First-principles data

| crystal | symmetry | case | method | remark | result |
|---|---|---|---|---|---|
| Sc4AsSe4 | C2/m, No. 12 | on the lattice of Sc4AsTe4 | rVV10 | - | density of states within about 0.2 eV of the Fermi level 0.430 states/eV per atom |
| Hg4SiGe3 | R3m, No. 160 | - | HSE06 | - | density of states within about 0.2 eV of the Fermi level 0.348 states/eV per atom |
| lanthanum gallium telluride La2GaTe | R-3m, No. 166 | - | HSE06 | - | density of states within about 0.2 eV of the Fermi level 0.426 states/eV per atom; mean Fermi velocity 5.265 10⁵ m/s; shear modulus (Hill average) 24.62 GPa; Young's modulus (Hill average) 63.90 GPa; energy relative to the Cmcm structure 70.24 meV/atom; Poisson's ratio (Hill average) 0.298 |
| Ti5Ge | P-62m | - | GGA-PBEsol | - | density of states within about 0.2 eV of the Fermi level 1.170 states/eV per atom |
| intermetallic W8Pt | I4/mmm, No. 139 | - | r²SCAN | - | density of states within about 0.2 eV of the Fermi level 0.722 states/eV per atom; shear modulus (Hill average) 115.3 GPa; Young's modulus (Hill average) 307.7 GPa; elastic constant C11 439.8 GPa; elastic constant C12 248.2 GPa; elastic constant C13 234.8 GPa |
| CV2 | P-3m1, No. 164 | +2.4% uniaxial strain along [0001] | GW (G0W0@PBEsol) | - | density of states within about 0.2 eV of the Fermi level 0.345 states/eV per atom; mean Fermi velocity 2.220 10⁵ m/s |
| cobalt rhodium fluoride CoRhF6 | R-3, No. 148 | - | r²SCAN | - | density of states within about 0.2 eV of the Fermi level 0.612 states/eV per atom; spin polarisation near the Fermi level -97.57 %; largest spin moment on one atom 3.017 μB |
| TiAl3-type Pd3In | I4/mmm | - | LDA | - | density of states within about 0.2 eV of the Fermi level 0.451 states/eV per atom; mean Fermi velocity 5.814 10⁵ m/s |
| delta-AuSn | P63/mmc | -2% biaxial strain in the (0001) plane | AM05 | - | density of states within about 0.2 eV of the Fermi level 0.333 states/eV per atom; mean Fermi velocity 11.65 10⁵ m/s; mean in-plane stress, positive in tension -3.137 GPa |
| Hf5ZrC2P2 | Amm2, No. 38 | +1.5% biaxial strain in the (100) plane | vdW-DF-C09 | - | density of states within about 0.2 eV of the Fermi level 0.374 states/eV per atom |
| intermetallic RhSn2 | I4/mcm, No. 140 | - | BLYP | - | density of states within about 0.2 eV of the Fermi level 0.406 states/eV per atom |
| Hf3Ni3Ge2Si | P-62m, No. 189 | - | HSE06 | - | density of states within about 0.2 eV of the Fermi level 0.244 states/eV per atom |
| Mn6CN2 | P-31m, No. 162 | at 5 GPa | LDA | doubtful: it relaxed to a cell whose proportions differ from the given one's by over 8% | density of states within about 0.2 eV of the Fermi level 1.078 states/eV per atom; largest spin moment on one atom 0.000 μB |
| yttrium titanium nitride YTi2N3 | I4/mmm, No. 139 | +2% biaxial strain in the (001) plane | SCAN | doubtful: the average over energy may be far from the value at the Fermi level itself, and can even change the other way | density of states within about 0.2 eV of the Fermi level 0.410 states/eV per atom |
| intermetallic WMo6 | C2/m, No. 12 | -0.8% biaxial strain in the (001) plane | SG4 | - | density of states within about 0.2 eV of the Fermi level 0.609 states/eV per atom |
| titanium molybdenum rhenium sulfide TiMoReS6 | Cm, No. 8 | - | r²SCAN+D3(BJ) | - | density of states within about 0.2 eV of the Fermi level 0.171 states/eV per atom |
| cerium manganese ruthenium silicide Ce2MnRuSi2 | P-4m2, No. 115 | - | mBEEF | - | density of states within about 0.2 eV of the Fermi level 1.340 states/eV per atom |
| manganese tetraboride (MnB4) | Pnnm, No. 58 | +1.5% uniaxial strain along [001] | v2-sregTM | - | density of states within about 0.2 eV of the Fermi level 0.127 states/eV per atom; spin polarisation near the Fermi level -28.48 %; largest spin moment on one atom 0.625 μB |
| LaFeCN | P4/nmm, No. 129 | at 10 GPa | GGA-PBEsol | - | density of states within about 0.2 eV of the Fermi level 0.393 states/eV per atom |
| intermetallic Fe4CoIn2 | R-3m, No. 166 | - | r²SCAN | - | density of states within about 0.2 eV of the Fermi level 0.582 states/eV per atom; spin polarisation near the Fermi level -40.88 %; largest spin moment on one atom 2.722 μB |
| RbHfBr3 | P63/mmc | - | GGA-PBEsol | - | density of states within about 0.2 eV of the Fermi level 0.509 states/eV per atom |
| Ti2Ni4CdGa | P4/mmm | on the lattice of Ti2Ni4InGa | r²SCAN | - | density of states within about 0.2 eV of the Fermi level 1.060 states/eV per atom |
| intermetallic Sc3VCo4 | R-3m, No. 166 | - | r²SCAN | doubtful | density of states within about 0.2 eV of the Fermi level 0.401 states/eV per atom; spin polarisation near the Fermi level 55.21 %; largest spin moment on one atom 1.353 μB |
| intermetallic MgSc2Ir | P4/mmm, No. 123 | -0.5% biaxial strain in the (110) plane | vdW-DF-C09 | - | density of states within about 0.2 eV of the Fermi level 0.617 states/eV per atom; mean Fermi velocity 3.871 10⁵ m/s; energy relative to the unstrained cell 0.381 meV/atom; mean in-plane stress, positive in tension -0.553 GPa |